Simulation summary

When SnB2TiSe6 (R-3, no. 148) is calculated with DFT (PBEsol), the lowest zone-center optical phonon frequency (negative if imaginary) is 31.53 cm-1. We ran revTPSS on Al5P2AsBi2 (I-4m2, no. 119) and found that its hole effective mass (harmonic mean over directions) is 0.361 m₀.